Compound; Symmetry; Case; Method; Remark; Result
(11-20)-oriented hafnium mononitride surface; #194; d_slab = 9.4 Å; DFT-LDA; -; DOS(EF) 0.621 states/eV per atom
(001)-oriented orthorhombic silver(I) selenide surface; -; d_slab = 15.4 Å; HSE06 hybrid DFT; -; ionization potential (IP) 5.60 eV
Cd3Hg2S5; R3m; Bi substituting for S (site 1 of 5), 5% Bi; DFT (PBEsol); doubtful: the moment doesn't fit the electron count, so bands are partly filled on this k-mesh; "total spin magnetic moment of the cell 0.630 Bohr magnetons; highest spin moment of any atom 0.120 Bohr magnetons"
TiNbAlC; P-3m1; W substituting for Ti, 1 in 8; vdW-DF2; doubtful: it includes the strain energy of another functional's geometry; energy of substitution 0.88 eV